## Hf6BeSb2 [P-62m]
GGA-PBEsol results
magnetic moment per atom: 0.00 μB/atom

## B2 Ca1 Hf1 O6 [R3̄]
DFT-LDA results
magnetic moment per atom: 0.00 μB/atom

## Ga1 Sc4 Tc1 [F4̄3m]
r²SCAN results
magnetic moment per atom: 0.00 μB/atom

## Fe1 V1 Zr1 [Amm2]
r²SCAN results
magnetic moment per atom: 0.24 μB/atom

## PbTi4(PO4)6 [R-3]
r2SCAN+rVV10 results
magnetic moment per atom: 0.00 μB/atom

## I8 Pb1 Tl6 [R3̄]
r2SCAN+rVV10 results
magnetic moment per atom: 0.00 μB/atom

## As1 Ge1 Pr2 [Cmcm]
r²SCAN results
remark: 4f moments left out
magnetic moment per atom: 0.00 μB/atom

## Ti4ZnGa11 [P4mm]
r²SCAN results
magnetic moment per atom: 0.00 μB/atom

## Cu2O [Pn-3m]
r²SCAN results
magnetic moment per atom: 0.00 μB/atom

## Sm4PdO7 [P-1]
r²SCAN results
remark: 4f moments left out
magnetic moment per atom: 0.00 μB/atom

## Se2 Te4 V3 [C2/m]
r2SCAN+rVV10 results
remark: the magnetic order is undecided
magnetic moment per atom: 0.51 μB/atom

## Cu2 Se3 Si1 [Cc]
HSEsol results
magnetic moment per atom: 0.00 μB/atom